| Formula | Symmetry | Functional | Result |
|---|---|---|---|
| MgCoRuO₆ | P3̄1c, No. 163 | r2SCAN+U | shortest Co–O distance 1.87 Å; shortest Ru–O distance 1.89 Å; shortest Mg–O distance 2.10 Å |
| Ba₈PdAg₂Au | P2/m, No. 10 | r2SCAN | shortest Ba–Pd distance 3.20 Å; shortest Ba–Au distance 3.28 Å; shortest Ba–Ag distance 3.35 Å |
| BiCdNpO6 | P-31c | r2SCAN | shortest Np–O distance 2.02 Å; shortest Cd–O distance 2.30 Å; shortest Bi–O distance 2.36 Å |
| CuC₁₀N₂H₈Br₄ | P1̄, No. 2 | r2SCAN+rVV10 | shortest H–C distance 1.08 Å; shortest N–C distance 1.33 Å; shortest C–Br distance 1.89 Å; shortest N–Cu distance 1.96 Å; shortest Cu–Br distance 2.44 Å |
| C₂₀H₈NiS₁₂ | P1̄, No. 2 | r2SCAN+rVV10 | shortest C–H distance 1.08 Å; smallest carbon–carbon separation d_min 1.36 Å; shortest C–S distance 1.70 Å; shortest Ni–S distance 2.15 Å |
| CaMgAu₂Zn₂ | P3̄m1, No. 164 | r2SCAN | shortest Au–Zn distance 2.58 Å; shortest Mg–Zn distance 2.92 Å; shortest Ca–Au distance 3.23 Å |
| La3ZrAs4 | Cmmm | r2SCAN+rVV10 | shortest Zr–As distance 2.83 Å; shortest La–As distance 2.99 Å |
| TaMnSi | P-62m | r2SCAN | shortest Mn–Si distance 2.38 Å; shortest Ta–Si distance 2.62 Å |
| Mg₃TiNi₂ | Fd3̄m, No. 227 | r2SCAN | shortest Ti–Ni distance 2.48 Å; shortest Mg–Ni distance 2.80 Å |
| Hf₂NbSn | P4/mmm, No. 123 | r2SCAN | shortest Hf–Nb distance 2.97 Å; shortest Hf–Sn distance 3.05 Å |
| C6H9NO3 | Pca21 | r2SCAN+rVV10 | shortest H–N distance 1.02 Å; shortest C–H distance 1.09 Å; shortest C–O distance 1.19 Å |
| Ba3Sr2Au3 | Cm | r2SCAN | shortest Sr–Au distance 3.09 Å; shortest Ba–Au distance 3.17 Å |
| Na₃NdTb₂S₆ | C2/m, No. 12 | r2SCAN | shortest Tb–S distance 2.77 Å; shortest Nd–S distance 2.83 Å; shortest Na–S distance 2.89 Å |
| C₁₆H₁₁F₃N₂O₃ | P1̄, No. 2 | r2SCAN+rVV10 | smallest carbon–carbon separation d_min 1.38 Å |
| K₂AgPbF₈ | P1̄, No. 2 | r2SCAN | shortest Ag–F distance 2.00 Å; shortest Pb–F distance 2.05 Å; shortest K–F distance 2.56 Å |
| RbYP₄O₁₂ | P2₁/c, No. 14 | r2SCAN | shortest P–O distance 1.48 Å; shortest Y–O distance 2.28 Å; shortest Rb–O distance 2.90 Å |
| Zn₃ScAlO₆ | R3m, No. 160 | r2SCAN | shortest Al–O distance 1.86 Å; shortest Zn–O distance 1.95 Å; shortest Sc–O distance 2.12 Å |
| MgAg5Au6 | Cmmm | r2SCAN | shortest Mg–Au distance 2.86 Å; shortest Ag–Au distance 2.88 Å; smallest silver–silver separation d_min 2.89 Å |
| TlIrF₆ | R3̄m, No. 166 | r2SCAN | shortest Ir–F distance 1.89 Å; shortest Tl–F distance 2.93 Å |
| NaCeP₂O₇ | Pnma, No. 62 | r2SCAN+U | shortest P–O distance 1.50 Å; shortest Na–O distance 2.28 Å; shortest Ce–O distance 2.36 Å |
| C10H10Cl6CoN2 | P-1 | r2SCAN+rVV10 | shortest N–H distance 1.03 Å; shortest H–C distance 1.08 Å; smallest carbon–carbon separation d_min 1.38 Å; shortest C–Cl distance 1.72 Å; shortest Co–Cl distance 2.25 Å |
| ZrTiNi₂Ge₄ | P4mm, No. 99 | r2SCAN | shortest Ni–Ge distance 2.37 Å; smallest germanium–germanium separation d_min 2.64 Å; shortest Ti–Ge distance 2.73 Å; shortest Zr–Ge distance 2.79 Å |
| Au₃Sn₂ | Fdd2, No. 43 | r2SCAN | shortest Au–Sn distance 2.83 Å |
| LiCmTiO4 | P4/nmm | r2SCAN | shortest Ti–O distance 1.78 Å; shortest Li–O distance 2.00 Å; nearest-neighbour distance d(Cm–O) 2.30 Å |
| MoPd₂Cu | P4/mmm, No. 123 | r2SCAN | shortest Pd–Cu distance 2.64 Å; smallest molybdenum–molybdenum separation d_min 2.74 Å |
| PbCdF6 | R-3 | r2SCAN | shortest Pb–F distance 2.08 Å; shortest Cd–F distance 2.22 Å |
| TiMnCoRh | F4̄3m, No. 216 | r2SCAN | shortest Mn–Co distance 2.60 Å; shortest Ti–Rh distance 2.60 Å |
| Mn3Ni12Ga | P4/mmm | r2SCAN | shortest Ni–Ga distance 2.49 Å; smallest nickel–nickel separation d_min 2.49 Å; shortest Mn–Ni distance 2.51 Å |
| K2SnAsH | P21/m | r2SCAN+rVV10 | shortest Sn–H distance 1.85 Å; shortest K–H distance 2.61 Å; shortest Sn–As distance 2.69 Å |
| Rh₂SbTe₂ | P6₃/mmc, No. 194 | r2SCAN+rVV10 | shortest Rh–Te distance 2.66 Å; shortest Rh–Sb distance 2.67 Å |
| C₁₀H₁₄B₂Cl₄N₂O₄Pt | P1̄, No. 2 | r2SCAN+rVV10 | shortest H–O distance 0.97 Å; shortest N–H distance 1.03 Å; shortest H–C distance 1.08 Å; shortest B–O distance 1.36 Å; smallest carbon–carbon separation d_min 1.38 Å; shortest H–Cl distance 2.22 Å |
| La₃MgIn | C2/m, No. 12 | r2SCAN | smallest indium–indium separation d_min 2.94 Å; shortest Mg–In distance 3.12 Å; shortest La–In distance 3.34 Å; smallest lanthanum–lanthanum separation d_min 3.38 Å |